Simulation summary

At the HSE06+D3 level, HgB2C8N8 in P-3m1 ((0001) biaxial strain, ε = -1.5%) shows a perpendicular strain ε⊥ along the (0001) normal of 1.244 %. According to DFT-r2SCAN, GeSi6C in P3m1 ((0001) biaxial strain, ε = +1%) has a perpendicular strain ε⊥ along the (0001) normal of -0.314 %. According to r2SCAN+D3(BJ), In3Ga5Se5S3 in P3m1 ((0001) biaxial strain, ε = +1.5%) has a perpendicular strain ε⊥ along the (0001) normal of -1.000 %. According to DFT-r2SCAN, In4PSb3 in R3m ((0001) biaxial strain, ε = -3%) has a perpendicular strain ε⊥ along the (0001) normal of 1.822 %. According to DFT-r2SCAN, Zn3S2Te in P3m1 ((0001) biaxial strain, ε = -0.5%) has a perpendicular strain ε⊥ along the (0001) normal of 0.316 %.